Computed values

ordered Ga0.5Al0.5BN2 [P3m1] | r2SCAN+rVV10 | DOS within ~0.2 eV of E_F 0.329 states/eV per atom
Ni3TaGeSi3 [Pm] | r2SCAN | DOS within ~0.2 eV of E_F 0.406 states/eV per atom
ordered CdSe0.5Te0.5 [P-6m2] | PBE | DOS within ~0.2 eV of E_F 0.158 states/eV per atom | Fermi velocity averaged over the Fermi surface 3.659 10⁵ m/s
PdIrSr2O6 [I4/m], on the lattice of Sr2IrNiO6 | revTPSS | DOS within ~0.2 eV of E_F 0.451 states/eV per atom | spin polarisation in the vicinity of the Fermi level -55.78 % | highest spin magnetic moment among all atomic sites 0.986 μ_B
Ta2NbC3 [Immm], +5.4% shear strain between [100] and [010] | PBE | DOS within ~0.2 eV of E_F 0.322 states/eV per atom | strain energy E_s 17.45 meV atom⁻¹ | shear component of the stress tensor 9.307 GPa
AlB2-type ScB2 [P6/mmm] | AM05 | DOS within ~0.2 eV of E_F 0.314 states/eV per atom | Fermi velocity averaged over the Fermi surface 6.029 10⁵ m/s
SbVSe4 [P-6m2], +1% uniaxial strain along [11-20] | r2SCAN | DOS within ~0.2 eV of E_F 0.335 states/eV per atom | spin polarisation in the vicinity of the Fermi level 22.68 % | highest spin magnetic moment among all atomic sites 1.250 μ_B
Sr2SbNbO6 [P4/mmm] | PBE | DOS within ~0.2 eV of E_F 0.183 states/eV per atom
Sn3C3Si2 [P3m1] | SCAN | DOS within ~0.2 eV of E_F 0.199 states/eV per atom
HfZr3Si4 [Pmm2], on the lattice of HfTi3Si4 | r2SCAN | DOS within ~0.2 eV of E_F 0.387 states/eV per atom
Ni3PdCo2 [P3m1], -1.5% biaxial strain in the (0001) plane | LDA | DOS within ~0.2 eV of E_F 1.193 states/eV per atom | spin polarisation in the vicinity of the Fermi level -71.06 % | highest spin magnetic moment among all atomic sites 1.692 μ_B
CoPdOS [R3m], +2.4% uniaxial strain along [0001] | PBE (remark: doubtful) | DOS within ~0.2 eV of E_F 0.452 states/eV per atom
hcp Mg [P63/mmc] | AM05 | DOS within ~0.2 eV of E_F 0.425 states/eV per atom | Fermi velocity averaged over the Fermi surface 9.111 10⁵ m/s
Ag [Fm-3m], at 6 GPa | LDA | DOS within ~0.2 eV of E_F 0.249 states/eV per atom | Fermi velocity averaged over the Fermi surface 14.57 10⁵ m/s
AlFeCrSb [P21] | PBE (remark: doubtful: the average over energy may be far from the value at the Fermi level itself, and can even change the other way) | DOS within ~0.2 eV of E_F 0.567 states/eV per atom | spin polarisation in the vicinity of the Fermi level -34.02 %
PtSi [P213], on the lattice of CoSi | r2SCAN+SOC (remark: doubtful) | DOS within ~0.2 eV of E_F 0.203 states/eV per atom